First-principles data

We ran r2SCAN on an O vacancy holding one H (charge 0; as H on metal; the missing O was bonded to 1 In and 3 Zn; nearest metals Zn at 2.0 Å, Zn at 2.3 Å, Zn at 2.3 Å, In at 2.4 Å and Zn at 2.7 Å) in non-crystalline In-Zn oxide of metal composition In:Zn = 1:2 (remark: not checked against measurements; a learned potential made the glass; it may ionize in a larger cell; this form is never the stable one in HSE06) and found that its standard deviation of the whole ESR pattern from In, Ga and H hyperfine splittings is 8.3 mT, its standard deviation of the whole ESR pattern from In, Ga and H hyperfine splittings (without the nucleus that adds most) is 7.4 mT and its participation ratio of the spin (as a share of a cell of about 160 atoms) is 0.055. We ran r2SCAN+rVV10 on the band of the Zr-O stretch of O bonded to Hf and Zr (mixed with the antisymmetric Zr-O stretch of O bonded to Hf and three Zr; one mode per cell) at the reacting site before the step O-H* + O-HfCl3* → (O)2HfCl2* + HCl (earlier: HfCl4 binds at O-H and loses Cl as HCl) on hydroxylated monoclinic ZrO2(-111), with 4.5 bridging OH per nm² (1.3 nm² cell) (remark: such values missed their lab check in r2SCAN+rVV10; less sure, as it couples to atoms that were held) and found that its harmonic wavenumber is 591 cm-1 and its harmonic wavenumber with D in place of H is 591 cm-1. When SiF3N(CH3)2 adsorbed on the Si/Ti-terminated Ti5Si3(0001) surface is calculated with rev-vdW-DF2 (remark: the program warned about an electronic state), the shortest bond from adsorbate N to surface Ti is 2.27 Å, the shortest bond from adsorbate Si to surface Ti is 2.67 Å, the shortest bond from adsorbate F to surface Ti is 2.06 Å, the C-N bond length within the adsorbate is 1.49 Å, the N-Si bond length within the adsorbate is 1.82 Å and the longest Si-F bond length within the adsorbate is 1.80 Å. When a Ga atom (bonded to 4 O; 3.39 Å from the defect) at an O vacancy holding two H (charge 0; as two H on metals; the missing O was bonded to 1 In and 3 Zn; nearest metals Zn at 1.8 Å, In at 1.9 Å, Zn at 2.0 Å, Zn at 3.2 Å and Zn at 3.2 Å) in amorphous InGaZnO4 of low density (4.75 g/cm³) is calculated with r2SCAN (remark: such values missed their lab check; a learned potential made the glass; includes a lasting rearrangement of the glass), the quadrupole coupling C_Q of ⁷¹Ga is 15.1 MHz and the field-gradient asymmetry η is 0.65. We ran RPBE//rev-vdW-DF2 on SiH2I2(a) → SiHI2(a) + H(a) on Si-terminated Mo3Si(110) predosed to a coverage of 7.4 Br atoms/nm² (lateral cell area: 1.35 nm²) (remark: the layer rearranges into a higher form than its reference, and a lower one may exist; only an estimate, as no saddle converged; the reactant is unbound in this method, so this means little) and found that its activation barrier from the adsorbed reactant is 2.05 eV. We ran transition-state theory on HSE06-D3(BJ)//r2SCAN+rVV10 with a CCSD(T) cluster correction on the reaction Ge-O-H* + AlMe3 → Ge-O-AlMe2* + CH4 (next cycle's ligand exchange; following O-H* + GeCl4 → O-GeCl3* + HCl and then O-GeCl3* + H2O → O-GeCl2(OH)* + HCl and then O-GeCl2(OH)* + H2O → O-GeCl(OH)2* + HCl and then O-GeCl(OH)2* + H2O → O-Ge(OH)3* + HCl; the grafted Ge is bonded to one O of the surface) on α-cristobalite SiO2(101) with a single-silanol density of 4.9 nm⁻² (lateral cell size 1.63 nm²) (remark: r2SCAN+rVV10 missed its lab check on barriers) and found that its log10 of the rate of crossing the barrier in s⁻¹ (from the gas at 1 Torr, per free site, 400 °C) is 4.4, its log10 of the rate constant of crossing the barrier in s⁻¹ (from the adsorbed state, 100 °C) is 5.4, its log10 of the rate constant of crossing the barrier in s⁻¹ (from the adsorbed state, 200 °C) is 7.0, its log10 of the rate constant of crossing the barrier in s⁻¹ (from the adsorbed state, 300 °C) is 8.1 and its log10 of the rate constant of crossing the barrier in s⁻¹ (from the adsorbed state, 400 °C) is 8.9. We ran r2SCAN+rVV10 on the band of the antisymmetric deformation of CH3 bonded to N (12 modes per cell) at the reacting site after the step S-H* + Hf(NMe2)4 → S-Hf(NMe2)3* + HNMe2 on Ge(100)-(2×1), with one SH and one H on each dimer, and every SH on the same side of the row (1.3 nm² cell) (remark: the product may have lower forms) and found that its harmonic wavenumber of the band's lowest mode is 1441 cm-1, its harmonic wavenumber of the band's highest mode is 1507 cm-1, its harmonic wavenumber (as seen by a field normal to the surface) is 1476 cm-1 and its harmonic wavenumber (as seen by a field parallel to the surface) is 1489 cm-1. When a C atom (in C5MoO5; bonded to O and Mo, and to 2 Co of the surface) of the adsorbed product of the step Mo(CO)6 → Mo(CO)5* + CO* on bare Co(0001) (coverage 1.19 per nm²) is calculated with r2SCAN ΔSCF on r2SCAN+rVV10 geometries (remark: its lab check passed, but had no case like this; the product may have lower forms), the core-level C 1s binding energy (from the Fermi level, calibrated to one measured line) is 285.50 eV. We ran RPBE on r2SCAN geometries on vacancy-mediated migration of iron in ScAl [Pm-3m] (Al-site species + V_Al pair, chemical-potential range cut off by elemental precipitation or spontaneous vacancies, stability against other compounds not imposed) (remark: the same calculation in r2SCAN missed its lab check; the whole cell distorts, so it may depend on the cell's size; an upper bound; diffusion in real samples may be far faster) and found that its activation energy of diffusion with equilibrium vacancies (Sc-rich) is 2.82 eV and its activation energy of diffusion with equilibrium vacancies (Al-rich) is 3.69 eV. When N on O's site next to N on O's site in theta-Al2O3 [C2/m] (charge +1, spin 1/2, on the O site with 3 Al at a mean 1.79 Å and the O site with 3 Al at a mean 1.79 Å, about C2h symmetry, nucleus: O with 4 Al at 1.76 to 2.00 Å, 2.61 Å from the atom with the most spin, mean of 4 alike) is calculated with DD-PBE0 on HSE06 geometries (remark: this charge is never the stable one), the isotropic ¹⁷O hyperfine coupling a is 2.36 MHz, the axial ¹⁷O hyperfine coupling b (A∥ = a + 2b) is -0.62 MHz, the quadrupole coupling eQVzz/h of ¹⁷O is 1.24 MHz and the net spin on the atom (in its Voronoi cell) is 0.002 electrons. We ran RPBE//rev-vdW-DF2 on CH3C(CH2)C(CH3)CH3 adsorbed on the Al/Ru-terminated RuAl(110) surface (remark: the same calculation in rev-vdW-DF2 missed its lab check) and found that its formation energy (against CH4(g) and H2(g)) is 5.64 eV. When the O atom (of those within 4 Å) whose 1s level changes most at an O vacancy holding two H (charge 0) in non-crystalline In-Zn oxide of metal composition In:Zn = 2:1 is calculated with r2SCAN ΔSCF (remark: not checked against measurements; a learned potential made the glass; some sites aren't minima in HSE06; some sites include a lasting rearrangement of the glass), the core-level O 1s binding-energy shift (relative to its element's mean in the defect-free film, mean over 8 sites) is -0.26 eV, the core-level O 1s binding-energy shift (relative to its element's mean in the defect-free film, lowest of 8 sites) is -0.85 eV, the core-level O 1s binding-energy shift (relative to its element's mean in the defect-free film, highest of 8 sites) is 0.31 eV and the scatter (1σ) of the core-level O 1s binding-energy shift (over 8 sites) is 0.37 eV.